Calculated properties

According to HSE06 on r2SCAN geometries, a primary Al recoil in Al<sub>2</sub>O<sub>3</sub> (corundum structure, bonded to 6 O, 190-atom cell at 0 K, kicked about 3° off [11-20], 29° from pointing at a bonded neighbour, on a line that passes 0.2 Å from the Al atom 4.8 Å ahead, one trajectory after a recoil of 42.8 eV) (remark: not checked against measurements) has a max. PE over trajectory frames (perfect lattice taken as zero) of 27.33 eV.
At the RPBE on r2SCAN geometries level, a primary O recoil in MgO (space group Fm-3m, cubic) (bonded to 6 Mg, 184-atom cell at 0 K, kicked about 3° off [211], 33° from pointing at a bonded neighbour, on a line that passes 1.1 Å from the Mg atom 1.8 Å ahead, one trajectory after a recoil of 74 eV) (remark: not checked against measurements; the pseudopotentials are a few % off in the closest collision) shows a max. PE over trajectory frames (perfect lattice taken as zero) of 52.15 eV.